Computed values

α-cristobalite SiO2(101) with 4.9 single silanols per nm², band of the Hf-N stretch of N bonded to two C and Hf (mixed with the torsion of CH3 bonded to C; one mode per cell) at the reacting site after the step O-H* + Hf(NEt2)4 → O-Hf(NEt2)3* + HNEt2, 1.6 nm² cell | r2SCAN+rVV10 (remark: the product may have lower forms) | mean length of the stretching bonds: 2.122 Å | Cartesian force constant between the bond's two atoms (along the bond): 11.3 eV/Å²
amorphous InGaZnO4 with 6.9 OH per nm², band of the W-O stretch of O bonded to Ga and W (mixed with the Ga-O stretch of O bonded to Ga and W; one mode per cell) at the reacting site after the step O-H* + WF6 → O-WF5* + HF, 1.2 nm² cell | rev-vdW-DF2 (remark: one small patch, and a learned potential made the glass; the product may have lower forms) | mean length of the stretching bonds: 1.808 Å
clean Ir(111), band of the symmetric C-H stretch of CH3 bonded to Ir (one mode per cell) at the reacting site after the step SiMe3* → SiMe2* + Me* (earlier: SiMe3(NMe2) dissociates at its bond to NMe2), 1.0 nm² supercell | PBEsol (remark: the product may have lower forms) | mean length of the stretching bonds: 1.102 Å
(001) facet of monoclinic HfO2 hydroxylated to 7.6 bridging OH sites per nm², band of the antisymmetric Hf-O stretch of O bonded to two Hf and Mo (mixed with the antisymmetric Mo-O stretch of O bonded to two Hf and Mo; the higher in wavenumber of 2 such; one mode per cell) at the reacting site after the step O-H* + O-MoO2Cl* → (O)2MoO2* + HCl (earlier: MoO2Cl2 binds at O-H and loses Cl as HCl), 1.1 nm² supercell | r2SCAN+rVV10 (remark: the product may have lower forms) | mean length of the stretching bonds: 2.103 Å | Cartesian force constant between the bond's two atoms (along the bond): 6.3 eV/Å² | share of the named motion in the band: 40 %